DFT results

We ran transition-state theory on rev-vdW-DF2//r2SCAN+rVV10 on tetrakis(dimethylamido)hafnium adsorbed on a full inhibitor layer of dichlorodimethylsilane (bound by SiMe2Cl2 → SiC2H6* + 2 Cl*; 2.0 per nm²), less one molecule per cell, on bare (110) face of tungsten (lateral cell area: 1.48 nm²) (remark: not checked against measurements; with estimated vibrations) and found that its Arrhenius Ea for molecular desorption at 250 °C is 0.74 eV, its common logarithm of k_des in s⁻¹ for the molecularly adsorbed species leaving intact at 150 °C is 10.2, its common logarithm of k_des in s⁻¹ for the molecularly adsorbed species leaving intact at 250 °C is 11.9 and its common logarithm of k_des in s⁻¹ for the molecularly adsorbed species leaving intact at 350 °C is 13.1.
We ran transition-state theory on HSE06-D3(BJ)//r2SCAN+rVV10 on trichloro(propyl)silane adsorbed on a-HfO2 with a surface OH coverage of 6.7 per nm² (lateral cell area: 1.19 nm²) (remark: not checked against measurements; includes a rearrangement of the surface; one patch of a glass that a learned potential made) and found that its Arrhenius Ea for molecular desorption at 250 °C is 1.05 eV, its common logarithm of k_des in s⁻¹ for the molecularly adsorbed species leaving intact at 150 °C is 6.4, its common logarithm of k_des in s⁻¹ for the molecularly adsorbed species leaving intact at 250 °C is 8.8, its common logarithm of k_des in s⁻¹ for the molecularly adsorbed species leaving intact at 350 °C is 10.4 and its common logarithm of k_des in s⁻¹ for the molecularly adsorbed species leaving intact at 450 °C is 11.6.
When methoxo(methyl)bis(methylcyclopentadienyl)hafnium adsorbed on SiO2(101) (α-cristobalite, 4.9 single SiOH/nm²) (lateral cell area: 1.63 nm²) is calculated with transition-state theory on ωB97M-V//r2SCAN+rVV10 (remark: not checked against measurements), the Arrhenius Ea for molecular desorption at 250 °C is 1.08 eV, the common logarithm of k_des in s⁻¹ for the molecularly adsorbed species leaving intact at 150 °C is 6.6, the common logarithm of k_des in s⁻¹ for the molecularly adsorbed species leaving intact at 250 °C is 9.1, the common logarithm of k_des in s⁻¹ for the molecularly adsorbed species leaving intact at 350 °C is 10.8 and the common logarithm of k_des in s⁻¹ for the molecularly adsorbed species leaving intact at 450 °C is 12.0.